{"compound": "TiTaAl₂", "space_group": "P4/mmm", "method": "PET-MAD-S 1.6 (machine-learned potential)", "V/N [Å³/atom]": 16.3}
{"compound": "L12 Pt₃In", "space_group": "Pm3̄m", "system": "(001) plane strained biaxially by -1.5%", "method": "MACE-MPA-0 (machine-learned potential)", "E_strained − E_unstrained [meV/atom]": 4.704, "⟨σ∥⟩ (tension positive) [GPa]": -3.082}